First-principles data

Within PBEsol+DMFT, Ge1 Mo2 Si7 W2 (space group I4mm) is found to have a largest screened d-shell local moment in the paramagnetic phase of 0.000 Bohr magnetons, a largest instantaneous d-shell moment m_inst of 1.670 Bohr magnetons and an effective mass enhancement of 1.030.
Au1 Ni4 Sn3 (space group P4/mmm) was studied in PBEsol+DMFT, where its largest screened d-shell local moment in the paramagnetic phase equals 0.040 Bohr magnetons, its largest instantaneous d-shell moment m_inst equals 0.927 Bohr magnetons and its effective mass enhancement equals 1.223.
Within PBEsol+DMFT, Al1 Ni2 Pt1 (space group I-4m2) is found to have a largest screened d-shell local moment in the paramagnetic phase of 0.297 Bohr magnetons, a largest instantaneous d-shell moment m_inst of 1.022 Bohr magnetons and an effective mass enhancement of 1.784.
Within PBEsol+DMFT, NiCu (space group Amm2) is found to have a largest screened d-shell local moment in the paramagnetic phase of 0.276 Bohr magnetons, a largest instantaneous d-shell moment m_inst of 1.003 Bohr magnetons and an effective mass enhancement of 2.073.
epsilon-triiron nitride was studied in PBEsol+DMFT, where its largest screened d-shell local moment in the paramagnetic phase equals 1.532 Bohr magnetons, its largest instantaneous d-shell moment m_inst equals 2.281 Bohr magnetons and its effective mass enhancement equals 3.513.
vanadium ditelluride (VTe2) (space group P-6m2) was studied in PBEsol+DMFT, where its largest screened d-shell local moment in the paramagnetic phase equals 0.799 Bohr magnetons, its largest instantaneous d-shell moment m_inst equals 2.011 Bohr magnetons and its effective mass enhancement equals 1.824.
Within PBEsol+DMFT, N2 Ta1 Ti1 (space group P31m) is found to have a largest screened d-shell local moment in the paramagnetic phase of 0.086 Bohr magnetons, a largest instantaneous d-shell moment m_inst of 1.427 Bohr magnetons and an effective mass enhancement of 1.087.
Within PBEsol+DMFT, orthorhombic CuGeO3 (space group Pmma) (+1% biaxial strain in the (001) plane, other dimensions held) (remark: not the ground state) is found to have a largest screened d-shell local moment in the paramagnetic phase of 0.864 Bohr magnetons and a largest instantaneous d-shell moment m_inst of 0.942 Bohr magnetons.
Within PBEsol+DMFT, Cd2Fe3Si (space group R-3m) (+0.8% biaxial strain in the (0001) plane) is found to have a largest screened d-shell local moment in the paramagnetic phase of 1.924 Bohr magnetons, a largest instantaneous d-shell moment m_inst of 2.350 Bohr magnetons and an effective mass enhancement of 5.210.
Li2BaTiO4 (space group I-42m) was studied in PBEsol+DMFT, where its largest screened d-shell local moment in the paramagnetic phase equals 0.029 Bohr magnetons and its largest instantaneous d-shell moment m_inst equals 1.223 Bohr magnetons.
Within PBEsol+DMFT, Pd6Ag3AuSn2 (space group Cm) is found to have a largest screened d-shell local moment in the paramagnetic phase of 0.020 Bohr magnetons, a largest instantaneous d-shell moment m_inst of 0.648 Bohr magnetons and an effective mass enhancement of 1.017.
Within PBEsol+DMFT, NiAuTe (space group F-43m) (on the lattice of NiCuTe) is found to have a largest screened d-shell local moment in the paramagnetic phase of 0.054 Bohr magnetons, a largest instantaneous d-shell moment m_inst of 0.922 Bohr magnetons and an effective mass enhancement of 1.176.
Al3 C1 Cr8 (space group P422) was studied in PBEsol+DMFT, where its largest screened d-shell local moment in the paramagnetic phase equals 0.327 Bohr magnetons, its largest instantaneous d-shell moment m_inst equals 2.035 Bohr magnetons and its effective mass enhancement equals 1.381.
Within PBEsol+DMFT, ordered Mo0.5W1.5Ta (space group P2/m) is found to have a largest screened d-shell local moment in the paramagnetic phase of 0.000 Bohr magnetons, a largest instantaneous d-shell moment m_inst of 1.725 Bohr magnetons and an effective mass enhancement of 1.013.
Within PBEsol+DMFT, Ti3Pd5 (space group P4/mmm) (+1.5% biaxial strain in the (001) plane) is found to have a largest screened d-shell local moment in the paramagnetic phase of 0.186 Bohr magnetons, a largest instantaneous d-shell moment m_inst of 1.609 Bohr magnetons and an effective mass enhancement of 1.186.
Within PBEsol+DMFT, NiCu2Si (space group I4/mmm) is found to have a largest screened d-shell local moment in the paramagnetic phase of 0.035 Bohr magnetons, a largest instantaneous d-shell moment m_inst of 0.936 Bohr magnetons and an effective mass enhancement of 1.087.